Simulation summary

r2SCAN+rVV10 run on ferroelectric Pca2_1 Hf₀.₅Zr₀.₅O₂(111) film sandwiched between Ru(0001) electrodes under short-circuit conditions, 6 cation planes thick, ordered alloy, hcp Ru strained to fit the film, abrupt single-domain model, polarization counted from cubic fluorite, with In in place of all the outermost cations and 1/2 O removed for each outermost cation at its top interface, polarized away from the top interface (remark: not checked against measurements) finished: change in the top electron barrier on going from the stoichiometric to the off-stoichiometric interface = 0.85 eV
RPBE on r2SCAN+rVV10 geometries run on ferroelectric orthorhombic (Pca2_1) Hf₀.₅Zr₀.₅O₂(111) sandwiched between short-circuited Pt(111) electrodes, 6 cation planes thick, ordered alloy, fcc Pt strained to fit the film, abrupt single-domain model, polarization counted from cubic fluorite, with 1 O removed for each outermost cation at its top interface, polarized toward the top interface (remark: not checked against measurements; an electrode reconstructed; the film became polar in the plane at an interface; an electrode reconstructed in the reference capacitor) finished: change in the top electron barrier on going from the stoichiometric to the off-stoichiometric interface = -1.08 eV
r2SCAN+rVV10 run on ferroelectric orthorhombic (Pca2_1) Hf₀.₅Zr₀.₅O₂(111) sandwiched between short-circuited Rh(111) electrodes, 6 cation planes thick, ordered alloy, fcc Rh strained to fit the film, abrupt single-domain model, polarization counted from cubic fluorite, with 1/2 O removed and 1/2 F added for each outermost cation at its top interface, polarized away from the top interface (remark: not checked against measurements) finished: change in the top electron barrier on going from the stoichiometric to the off-stoichiometric interface = -0.31 eV
LDA on r2SCAN+rVV10 geometries run on TiN/o-Hf₀.₅Zr₀.₅O₂/TiN stack in short circuit ((001)-oriented Pca2_1 film, Ti-terminated (111) electrodes), 8 cation planes thick, ordered alloy, rock-salt TiN strained to fit the film, abrupt single-domain model, polarization counted from cubic fluorite, with Y in place of all the outermost cations and 1/2 O removed for each outermost cation at its top interface, polarized toward the top interface (remark: not checked against measurements; the reference film became distorted at an interface) finished: change in the top electron barrier on going from the stoichiometric to the off-stoichiometric interface = 0.11 eV
PBEsol on r2SCAN+rVV10 geometries run on ferroelectric Pca2_1 HfO₂(001) film sandwiched between W(110) electrodes under short-circuit conditions, 8 cation planes thick, bcc W strained to fit the film, abrupt single-domain model, polarization counted from cubic fluorite, with 1/2 O removed for each outermost cation at its top interface, polarized away from the top interface (remark: not checked against measurements) finished: change in the top electron barrier on going from the stoichiometric to the off-stoichiometric interface = -0.03 eV
PBEsol on r2SCAN+rVV10 geometries run on a shorted capacitor of wurtzite AlN (0001) between Ru(0001) electrodes, 8 cation planes thick, hcp Ru strained to fit the film, abrupt single-domain model, with 1 N added for each outermost cation at its top interface, polarized away from the top interface (remark: not checked against measurements; sensitive to the k-mesh in the reference capacitor) finished: change in the top electron barrier on going from the stoichiometric to the off-stoichiometric interface = 0.24 eV
RPBE on r2SCAN+rVV10 geometries run on a shorted capacitor of polar (Pca21) HfO2 (001) between Ti-ended TiN(111) electrodes, 8 cation planes thick, rock-salt TiN strained to fit the film, abrupt single-domain model, polarization counted from cubic fluorite, with 1 O removed for each outermost cation at its top interface, polarized away from the top interface (remark: not checked against measurements) finished: change in the top electron barrier on going from the stoichiometric to the off-stoichiometric interface = 0.18 eV
PBEsol on r2SCAN+rVV10 geometries run on shorted MIM capacitor with a wurtzite AlN(0001) dielectric and Pt(111) electrodes, 8 cation planes thick, fcc Pt strained to fit the film, abrupt single-domain model, with 1/3 N removed for each outermost cation at its top interface, polarized toward the top interface (remark: not checked against measurements; an electrode reconstructed; an electrode reconstructed in the reference capacitor) finished: change in the top electron barrier on going from the stoichiometric to the off-stoichiometric interface = -1.86 eV